Simulation summary

TiNi5 (space group F-43m) by r²SCAN+rVV10 => DOS near E<sub>F</sub> (about ±0.4 eV) 1.166 states/eV per atom
Fe2CoPtNi8 (space group P2/m) by HISS => DOS near E<sub>F</sub> (about ±0.4 eV) 0.279 states/eV per atom, spin polarization around the Fermi energy -37.58 %, maximum atom-resolved spin moment 3.408 μ_B
1T-TaS<sub>2</sub> (space group P-3m1) by TM => DOS near E<sub>F</sub> (about ±0.4 eV) 0.468 states/eV per atom
Al<sub>3</sub>NiY (space group Pnma) by HSEsol => DOS near E<sub>F</sub> (about ±0.4 eV) 0.352 states/eV per atom